Calculated properties

Crystal; Space group; Functional; Result
Bi2NbO5F; Pca21; r2SCAN shifted to the HSE06 gap; "index of refraction for a-polarized light (589 nm) 2.40; refractive index nb at 589 nm 2.26; refractive index n in the crystallographic c direction at λ = 589 nm 2.38"
Ru2As3P; Pm; r2SCAN shifted to the HSE06 gap; "long-wavelength refractive index 4.10; clamped-ion dielectric permittivity ε(∞) 16.8; refractive index at a wavelength of 589 nm 4.95; Δn(λ → ∞) 0.510; 589 nm birefringence 0.469; photon energy hν at the 1 per micron onset of direct absorption 1.54 eV"
La5MgIn3; P63/mcm; r2SCAN; atomic volume 32 A^3/atom
Sc4PSe3; Cmmm; r2SCAN; E_f -1.8 eV atom⁻¹
SrAgF4; C2/m; r2SCAN; atomic volume 15 A^3/atom
Li₂PbNpCl₈; P1̄, no. 2; r2SCAN+U; "spin splitting between the valence band edges 0.18 eV; fully spin-polarised energy range at the bottom of the conduction band 0.68 eV"
HfZrSi; Fmmm, no. 69; r2SCAN; "shear modulus of elasticity 103 GPa; elastic modulus 248 GPa; Poisson ratio 0.20; ρ_calc 8.70 g/cc; hydrostatic bulk modulus 140 GPa; universal anisotropy index A^U 0.12"
GaSn2; R-3m; r2SCAN; "CIELAB lightness L* 94; CIELAB red-green coordinate a* -1; CIELAB b* -1; CIELAB chroma C* 2"
ZrPd₆Ag; P4/mmm, no. 123; r2SCAN; atomic volume 16 A^3/atom
HfSnO₄; I4₁md, no. 109; HSE06; computed electronic band gap 4.1 eV
YNiPb; Pnma; r2SCAN; atomic volume 21 A^3/atom
Li3AlF6; Pna21; r2SCAN; atomic volume 9 A^3/atom
ordered BiSb₀.₅As₀.₅; R3̄m, no. 166; r2SCAN+rVV10; "per-atom electron population of the occupied Bi(6s) states 1.9; Bi 6s-band center vs. EF (occupied states) -10.87 eV; per-atom electron population of the occupied Bi(6p) states 2.7; Bi 6p-band center vs. EF (occupied states) -3.38 eV; per-atom electron population of the occupied Sb(5s) states 1.7; Sb 5s-band center vs. EF (occupied states) -8.94 eV"
TiCoRhGa; F-43m; r2SCAN; E_f -0.7 eV atom⁻¹
LaRhPdP₂; P4/nmm, no. 129; r2SCAN; "CIELAB lightness L* 68; CIELAB red-green coordinate a* 8; CIELAB b* 2; CIELAB chroma C* 8"
ordered Hf₀.₂₅Ti₀.₇₅; Pmmn, no. 59; r2SCAN; "R(450 nm) 58 %; R(550 nm) 59 %; R(633 nm) 60 %; R(650 nm) 59 %"